| Compound | Symmetry | System | Theory | Remark | Surface energy γ [J/m²] |
|---|---|---|---|---|---|
| Ir2Ti3W (110) | P4/mmm | 8.8 Å film | HSE06 hybrid DFT | doubtful: it includes the strain energy of another functional's geometry | 2.47 |